DFT results

Li2PdO2 (Immm), -2.25% uniaxial strain along [010], other dimensions held
functional: r²SCAN+rVV10
computed smallest direct gap: 2.132 eV

Hf3O8Zr (C2/m, No. 12)
functional: r²SCANh
computed smallest direct gap: 5.344 eV